compound  space group  method  remark  relative energy E_rel (reference: I4̄m2 structure) [meV per atom]
FeCo2Rh  Pmm2  r²SCAN  not the ground state; doubtful: it includes the strain energy of another functional's geometry  13.03